Computed values

We ran rigid-ion Morse (force field) on ilmenite-type CaSnO3 (-1% uniaxial strain along [11-20]) and found that its lowest Γ-point phonon frequency excluding acoustic modes (imaginary reported as negative) is 175.8 cm⁻¹.